First-principles data

Formula  Space group  Theory  Result
orthorhombic TlBr2Cl  Pnna, no. 52  r2SCAN+rVV10  electron effective mass along b 0.55 m₀; me* along c 0.63 m₀; effective electron mass in the a direction 0.64 m₀
Pb4MgTi2WO12  I4/mmm  r2SCAN meta-GGA  in-plane (ab) electron effective mass 0.53 m₀
C18H12FNO3  P-1  r2SCAN+rVV10  conduction-band effective mass along the [110] axis 1.9 m₀; conduction-band effective mass at 6° from [1−10] 43 m₀
triclinic Na4WO5  P-1, no. 2  r2SCAN meta-GGA  electron effective mass at 20° from c* 2.5 m₀; conduction-band effective mass at 14° from the a axis 5.9 m₀; electron effective mass m* along a direction tilted 14° from the reciprocal axis b* 11 m₀
orthorhombic RaSiO3  P212121, no. 19  r2SCAN meta-GGA  me* along c 0.34 m₀; electron effective mass along b 0.41 m₀; effective electron mass in the a direction 0.43 m₀
orthorhombic NaHgOsO4  Cmcm, no. 63  r2SCAN+rVV10  me* along c 3.0 m₀; effective electron mass in the a direction 3.3 m₀; electron effective mass along b 7.8 m₀
monoclinic Ca2RhSbO6  P21/c, no. 14  r2SCAN meta-GGA  electron effective mass along b 1.5 m₀; me* at 5° from the (100) plane normal 1.9 m₀; electron effective mass at 5° from the c axis 2.2 m₀
SnGeS4  C2/m  r2SCAN+rVV10  electron effective mass along b 0.38 m₀; electron effective mass at 12° from the c axis 0.45 m₀; me* at 12° from the (100) plane normal 2.2 m₀
rhombohedral barium manganese carbonate  R-3, no. 148  r2SCAN+U  in-plane (ab) electron effective mass 0.91 m₀; me* along c 1.6 m₀
monoclinic BiGa2O2(AsO4)  C2/c, no. 15  r2SCAN meta-GGA  me* along c 0.42 m₀; electron effective mass along b 0.52 m₀; effective electron mass along a* 0.86 m₀
UGeMoO6  P42nm  r2SCAN+U  in-plane (ab) electron effective mass 1.8 m₀; me* along c 5.7 m₀
orthorhombic SrPrCuSe2S  Cmcm, no. 63  r2SCAN meta-GGA  effective electron mass in the a direction 0.35 m₀; electron effective mass along b 0.87 m₀; me* along c 0.97 m₀
rhombohedral SrCo3(CO3)4  R3, no. 146  r2SCAN+U  in-plane (ab) electron effective mass 28 m₀; me* along c 32 m₀
rhombohedral Ba7Ge(BO3)6  R-3, no. 148  r2SCAN meta-GGA  in-plane (ab) electron effective mass 0.69 m₀; me* along c 0.57 m₀
hexagonal La3TcO6(BO3)  P63, no. 173  r2SCAN meta-GGA  in-plane (ab) electron effective mass 11 m₀
CsRbAgAs  P21/m  r2SCAN+rVV10  electron effective mass along b 0.25 m₀; effective electron mass in the a direction 0.48 m₀; electron effective mass perpendicular to the ab plane 0.68 m₀
rhombohedral AlSiPo  R-3m, no. 166  r2SCAN+rVV10  in-plane (ab) electron effective mass 0.50 m₀; me* along c 0.57 m₀
MgMnS2  R3m  r2SCAN meta-GGA  in-plane (ab) electron effective mass 1.5 m₀; me* along c 1.5 m₀
monoclinic C4H2Cl2N4O3  P21/c, no. 14  r2SCAN+rVV10  electron effective mass at 9° from c* 14 m₀
Tm2H4Se  R-3m  r2SCAN meta-GGA  in-plane (ab) electron effective mass 0.65 m₀; me* along c 0.43 m₀
triclinic C19H12BrN  P-1, no. 2  r2SCAN+rVV10  conduction-band effective mass at 8° from the a axis 2.1 m₀; conduction-band effective mass at 9° to the b direction 9.9 m₀; electron effective mass at 5° from c* 20 m₀
parakeldyshite (Na2ZrSi2O7)  P-1, no. 2  r2SCAN meta-GGA  conduction-band effective mass at 9° from [111] 0.65 m₀; conduction-band effective mass at 19° from [1−11] 0.83 m₀; conduction-band effective mass at 29° from [10−1] 1.2 m₀
orthorhombic ZrTaN3  Pnma, no. 62  r2SCAN meta-GGA  me* along c 0.74 m₀; electron effective mass along b 0.88 m₀; effective electron mass in the a direction 1.5 m₀
monoclinic RbKTl2I4  P2/m, no. 10  r2SCAN+rVV10  effective electron mass in the a direction 0.34 m₀; electron effective mass along b 0.34 m₀; electron effective mass perpendicular to the ab plane 1.2 m₀